First-principles data

Compound; Space group; Case; Method; Remark; Work function [eV]
(10-10)-oriented Ni2Ca surface; P6_3/mmc; 4.3 Å slab; HSE; doubtful; 2.65
(110)-oriented Sc4Te4Se surface; C2/m; 11.3 Å slab; r²SCAN; -; 3.73
(100)-oriented PtRh2 surface; I4/mmm; 5.4 Å slab; r²SCAN; -; 4.98
Li2TeI6; -; neutral Te vacancy in a sheet, 63-atom cell; LDA; -; 5.83
(001)-oriented ScYAs surface; P4/nmm; 15.5 Å slab; r²SCAN; -; 2.49
Ni2Nb; -; slab model of the (001) surface, roughly 11 angstroms thick, using the ordered phase's crystallographic axes, outermost niobium atoms replaced by titanium; HSE; -; 4.16
(10-10)-oriented GaPt2Ti surface; P6_3/mmc; 10.9 Å slab; GGA-PBEsol; -; 4.35
(101)-oriented ZnAg4Ca5 surface; P4/mmm; 10.7 Å slab; LDA; -; 3.31
AgCuNiSn; Ama2; (100) surface, 8.7 Å film; HSE; -; 4.64
(001)-oriented NbHf4N5 surface; I4/m; 9.0 Å slab; r²SCAN; -; 2.19
(100)-oriented Ga4CuRh3 surface; I4/mmm; 6.0 Å slab; GGA-PBEsol; -; 4.72
(100)-oriented Ga3PtBa surface; I4mm; 13.4 Å slab; HSE; -; 3.45
BaRh2Zn; R3m; (11-20) surface, 10.9 Å film; r²SCAN; -; 3.19
Ca2HfIr3; P63/mmc; (10-10) surface, 4.9 Å film; r²SCAN; -; 2.86
MgScZrIr; F-43m; (110) surface, 14.1 Å film; GGA-PBEsol; doubtful: the cells may differ in a second way, such as a distortion that only some of them made, so their differences needn't come from the stated change; 3.13
(100)-oriented AlAuMgCa surface; C2/m; 10.3 Å slab; GGA-PBEsol; -; 2.56
(001)-oriented TiHf2N2 surface; C2/m; 22.5 Å slab; r²SCAN+SOC; -; 3.16
(110)-oriented Cu2RhMg3 surface; P4/mmm; 6.6 Å slab; HISS; doubtful; 4.01
NiSe2; P-3m1; nanosheet, 2L; r²SCAN; -; 5.16
(10-11)-oriented PdCo surface; R-3m; 9.1 Å slab; GGA-PBEsol; -; 4.95
(110)-oriented La6CN2 surface; P-1; 9.2 Å slab; GGA-PBEsol; -; 2.63
(10-10)-oriented NiSrSi2 surface; R-3m; 6.7 Å slab; HSE; -; 3.63
(10-11)-oriented Sn4Mn6LaGe2 surface; P6/mmm; 12.2 Å slab; LDA; -; 4.52
(11-20)-oriented RuNbGe surface; P-6m2; 8.5 Å slab; HSE; -; 4.41
(100)-oriented AlCu2Zr5 surface; I4/mmm; 8.6 Å slab; HSE; -; 3.67
(001)-oriented AlMo5Nb6 surface; Immm; 6.8 Å slab; HSE; -; 4.92
(100)-oriented In3SbTe2 surface; Immm; 4.3 Å slab; r²SCAN+SOC; doubtful; 4.55
Sn3Ni2RhLa3; -; slab model of the (10-10) surface, roughly 13 angstroms thick, using the ordered phase's crystallographic axes, outermost lanthanum atoms replaced by yttrium; GGA-PBEsol; -; 3.29
YNi2B2C; I4/mmm; (100) surface, 3.5 Å film; r²SCAN; -; 4.28
(001)-oriented Cu6PdPt5 surface; P2/m; 6.5 Å slab; vdW-DF2; -; 5.64
(10-10)-oriented RuBe2 surface; P6_3/mmc; 11.2 Å slab; GGA-PBEsol; -; 4.72
Mg4HfAg5; P4/mmm; (101) surface, 6.3 Å film; r²SCAN; -; 3.74